## gaseous RuOF4, name: tetrafluorooxoruthenium
binary-encounter-Bethe (BEB) theory on G0W0 levels//ωB97X-D3(BJ) results
remark: not checked against measurements
electron-impact total ionization cross section (TICS) at 15 eV: 0.117 Å²
electron-impact total ionization cross section (TICS) at 20 eV: 1.56 Å²
electron-impact total ionization cross section (TICS) at 30 eV: 4.75 Å²
electron-impact total ionization cross section (TICS) at 50 eV: 8.19 Å²
electron-impact total ionization cross section (TICS) at 70 eV: 9.67 Å²
electron-impact total ionization cross section (TICS) at 100 eV: 10.4 Å²

## gaseous GaCl2(OH), name: dichloro(hydroxo)gallium
binary-encounter-Bethe (BEB) theory on G0W0 levels//ωB97X-D3(BJ) results
remark: not checked against measurements
electron-impact total ionization cross section (TICS) at 15 eV: 1.17 Å²
electron-impact total ionization cross section (TICS) at 20 eV: 3.67 Å²
electron-impact total ionization cross section (TICS) at 30 eV: 7.07 Å²
electron-impact total ionization cross section (TICS) at 50 eV: 10.0 Å²
electron-impact total ionization cross section (TICS) at 70 eV: 10.8 Å²
electron-impact total ionization cross section (TICS) at 100 eV: 10.7 Å²

## gaseous BF(OH)2, name: fluorodihydroxyborane
binary-encounter-Bethe (BEB) theory on G0W0 levels//ωB97X-D3(BJ) results
remark: not checked against measurements
electron-impact total ionization cross section (TICS) at 15 eV: 0.165 Å²
electron-impact total ionization cross section (TICS) at 20 eV: 1.13 Å²
electron-impact total ionization cross section (TICS) at 30 eV: 3.14 Å²
electron-impact total ionization cross section (TICS) at 50 eV: 5.27 Å²
electron-impact total ionization cross section (TICS) at 70 eV: 6.10 Å²
electron-impact total ionization cross section (TICS) at 100 eV: 6.40 Å²

## gaseous CoOF2, name: difluorooxocobalt
binary-encounter-Bethe (BEB) theory on G0W0 levels//ωB97X-D3(BJ) results
remark: not checked against measurements
electron-impact total ionization cross section (TICS) at 15 eV: 0.137 Å²
electron-impact total ionization cross section (TICS) at 20 eV: 1.23 Å²
electron-impact total ionization cross section (TICS) at 30 eV: 3.22 Å²
electron-impact total ionization cross section (TICS) at 50 eV: 5.43 Å²
electron-impact total ionization cross section (TICS) at 70 eV: 6.40 Å²
electron-impact total ionization cross section (TICS) at 100 eV: 6.94 Å²

## gaseous CrOF4, name: tetrafluorooxochromium
binary-encounter-Bethe (BEB) theory on G0W0 levels//ωB97X-D3(BJ) results
remark: not checked against measurements
electron-impact total ionization cross section (TICS) at 15 eV: 0.0251 Å²
electron-impact total ionization cross section (TICS) at 20 eV: 1.26 Å²
electron-impact total ionization cross section (TICS) at 30 eV: 4.06 Å²
electron-impact total ionization cross section (TICS) at 50 eV: 7.16 Å²
electron-impact total ionization cross section (TICS) at 70 eV: 8.54 Å²
electron-impact total ionization cross section (TICS) at 100 eV: 9.26 Å²

## gaseous NH, name: imidogen
binary-encounter-Bethe (BEB) theory on G0W0 levels//ωB97X-D3(BJ) results
remark: not checked against measurements
electron-impact total ionization cross section (TICS) at 15 eV: 0.108 Å²
electron-impact total ionization cross section (TICS) at 20 eV: 0.569 Å²
electron-impact total ionization cross section (TICS) at 30 eV: 1.25 Å²
electron-impact total ionization cross section (TICS) at 50 eV: 1.92 Å²
electron-impact total ionization cross section (TICS) at 70 eV: 2.12 Å²
electron-impact total ionization cross section (TICS) at 100 eV: 2.14 Å²